Formula; Symmetry; Case; experiment; Method; Remark; Result
rhombohedral Sb₈Te₃(0001) surface; R3̄m; -; -; rev-vdW-DF2; -; surface energy 0.24 J/m2
Sr2HgSe3; Cc; -; -; r²SCAN+rVV10; -; "mass density 5.88 g/cm3; signed distance to the hull of all other phases (positive above) 110 meV/atom; atomization energy per atom 3.69 eV per atom"
cubic Th₄GeAs₃(100) surface; Pm3̄m; -; -; DFT (r2SCAN); on the Th2GeAs side of (100), N next to Th, H to Ge and Th; "kinetic barrier to dissociation of surface-bound NH₃ with the r2SCAN meta-GGA 1.01 eV; kinetic barrier to dissociative adsorption of NH₃ gas with the r2SCAN meta-GGA 0.10 eV; r2SCAN energy of NH₃ fragments coadsorbed on neighboring sites -0.55 eV; r2SCAN saddle-point energy for NH₃ dissociation 0.102 eV"
rhombohedral CsBiF₆; R3̄; -; -; hybrid DFT (HSE06); -; calculated E_g 5.40 eV
LiAcN; P4/nmm; -; -; DFT (r2SCAN); -; "mass density 6.46 g/cm3; signed distance to the hull of all other phases (positive above) -24 meV/atom; atomization energy per atom 4.18 eV per atom; D(E_F) 0.33 per eV per atom"
trigonal Zn₅Te₄Se; P3m1; -; -; G0W0 with spin-orbit coupling; -; calculated E_g 1.49 eV
trigonal MgAs₂O₆; P3̄1m; -; -; DFT (r2SCAN); -; magnetic moment 0.00 μB/atom
A15 Nb3Si; Pm-3n; -; -; DFT (r2SCAN); -; compression modulus 186 GPa
orthorhombic AgZnInSe₃(101) surface; C222₁; -; -; r²SCAN+rVV10; -; surface energy 0.47 J/m2
monoclinic TaMo₅; C2/m; -; -; DFT (r2SCAN); -; formation energy per atom -0.09 eV per atom
orthorhombic CdCrO₄(011) surface; Cmcm; NM calculation; -; DFT (r2SCAN); -; surface energy 0.45 J/m2
Sc3Mo2Ge3; P63/mcm; -; -; DFT (r2SCAN); -; compression modulus 137 GPa
monoclinic Mg₂ZnS₃; Cc; -; -; the study of doping limits (r²SCAN, against HSE06's band edges); -; "n-type dopability limit below the conduction-band minimum (CBM) 0.11 eV; p-type Fermi level limit above E_v 0.29 eV"
tetragonal BaAl₂Ge₂(103) surface; I4/mmm; -; -; DFT (r2SCAN); -; surface energy 0.56 J/m2
Hf2Nb2C3; C2/m; -; -; DFT (r2SCAN); -; magnetic moment 0.00 μB/atom
monoclinic HfZr₄N(100) surface; C2/c; -; -; BEEF-vdW, on RPBE's structures; -; BEEF-vdW-computed energy of adsorption for CO -4.00 eV
tetragonal Cu₂InO₄; I4₁/a; -; -; r²SCAN+rVV10; -; formation energy per atom -1.16 eV per atom
trigonal Sc₁₅IrC₈; P3m1; -; -; DFT (r2SCAN); the magnetic order is undecided; magnetic moment 0.01 μB/atom
monoclinic Pr₃P₂; C2/m; -; -; r²SCAN+D4; "4f moments left out; the magnetic order is undecided"; magnetic moment 0.10 μB/atom
Y2ZnGe3; Pnma; -; -; DFT (r2SCAN); -; "G-modulus 52 GPa; elastic modulus (E) 128 GPa"
ZrFeCo; Imma; -; -; DFT (r2SCAN); -; magnetic moment 0.93 μB/atom
orthorhombic ScNi₆Zn₆; Immm; -; -; DFT (r2SCAN); -; formation energy per atom -0.27 eV per atom
ErWC2; R-3m; (10-14) surface; -; DFT (r2SCAN); -; vacuum work function 3.41 eV
Na2In2GeSe6; Cc; (11-1) surface; -; r²SCAN+rVV10; perhaps lowered by a distortion; surface energy 0.44 J/m2
rhombohedral Ti₂Mn₃Ge; R3̄m; -; -; DFT (r2SCAN); -; compression modulus 95 GPa
hexagonal Na₆MgO₄; P6₃mc; -; -; hybrid DFT (HSE06); -; calculated E_g 3.80 eV
LaAlTeO6; P-31c; -; -; DFT (r2SCAN); -; compression modulus 150 GPa
calcium ferrite-type MgAl₂O₄; Pnma; -; -; hybrid DFT (HSE06); -; calculated E_g^dir 7.18 eV
triclinic Mg₈Hg₃PtS₁₂; P1; NM calculation; -; DFT (r2SCAN); -; volume per atom 22.7 Å3/atom
TaNb5C4; C2/m; (11-2) surface; -; DFT (r2SCAN); -; vacuum work function 3.88 eV
pyrite-type RuS₂; Pa3̄; -; band gap = 1.3 eV; DFT (r2SCAN); -; calculated E_g 0.88 eV
monoclinic BaLaTe₄; C2/m; -; -; DFT (r2SCAN); -; volume per atom 36.9 Å3/atom